Tin impurity atoms dissolved in OsAl (Pm3̄m) (chemical potentials bounded by the elemental phases or spontaneous vacancy formation, competing compounds not considered) was studied in r2SCAN (remark: this method missed its lab check; this route is in doubt), where its Os-rich equilibrium activation enthalpy of diffusion via V_Os, with its most stable site as the zero of energy equals 4.52 eV, its equilibrium Ea for Al-vacancy-assisted diffusion from the ground-state site, Os-rich equals 6.00 eV, its equilibrium Ea for Os-vacancy-assisted diffusion from the ground-state site, Al-rich equals 3.43 eV and its Al-rich equilibrium activation enthalpy of diffusion via V_Al, with its most stable site as the zero of energy equals 8.44 eV.